Calculated properties

Within PBE, Si5GeSn4 (Cm) is found to have a calculated energy gap between occupied and unoccupied states of 0.000 eV.

Sb substituting for Mg (next to 3 S and 1 Se) in Mg2SSe (R3m) (1 in 14) was studied in HSE06, where its calculated energy gap between occupied and unoccupied states equals 1.272 eV, its total spin magnetic moment of the cell equals 1 Bohr magnetons and its maximum local spin moment equals 0.328 Bohr magnetons.

A neutral S vacancy (site 3 of 5) in Cd3Be3S5Se (P3m1) (36-atom cell) was studied in HSE06, where its calculated energy gap between occupied and unoccupied states equals 1.099 eV.

Within PBEsol, Mo substituting for Nb in CuNbO3 (R-3c) (1 in 8) is found to have a calculated energy gap between occupied and unoccupied states of 0.000 eV.

The point defect V(S)× (site 3 of 3) in Mo2S3Se (P-3m1) (simulation box of 36 atoms) was studied in PBE+D3(BJ), where its calculated energy gap between occupied and unoccupied states equals 0.200 eV.

Within HSE06, In2GaSbAs2 (P3m1) is found to have a calculated energy gap between occupied and unoccupied states of 0.168 eV.

In2GaSb3 (Cm) was studied in PBE+D3, where its calculated energy gap between occupied and unoccupied states equals 0.056 eV.

Within r2SCANh, the point defect V(As)× in Al2PAs (P-4m2) (simulation box of 32 atoms) is found to have a calculated energy gap between occupied and unoccupied states of 0.619 eV, a total spin magnetic moment of the cell of 1 Bohr magnetons and a maximum local spin moment of 0.046 Bohr magnetons.

The point defect N(O) (next to 2 Mg and 2 Ti) in MgZrTiO5 (Amm2) (dopant: N, 10%) was studied in PBE0, where its calculated energy gap between occupied and unoccupied states equals 2.784 eV, its total spin magnetic moment of the cell equals 1 Bohr magnetons and its maximum local spin moment equals 0.556 Bohr magnetons.

Within LDA, S substituting for Sb (site 2 of 3) in InGa5As3Sb3 (P3m1) (1 in 9) is found to have a calculated energy gap between occupied and unoccupied states of 0.000 eV.

monteponite (cadmium(II) oxide) was studied in PBEsol+D3, where its calculated energy gap between occupied and unoccupied states equals 0.000 eV.

Co3Sn2S2 (R-3m) was studied in PBEsol (remark: doubtful: the moment doesn't fit the electron count, so bands are partly filled on this k-mesh), where its calculated energy gap between occupied and unoccupied states equals 0.000 eV.